{"compound": "stannite-type Cu2HgSnTe4", "system": "manganese-on-copper substitution, 1 in 8", "method": "AM05", "remark": "doubtful: the moment doesn't fit the electron count, so bands are partly filled on this k-mesh", "calculated gap between filled and empty levels [eV]": 0.000}
{"compound": "delafossite LaCuO2", "space_group": "R-3m, No. 166", "method": "GW (G₀W₀@r2SCAN)", "median energy of the optical transitions [eV]": 7.553}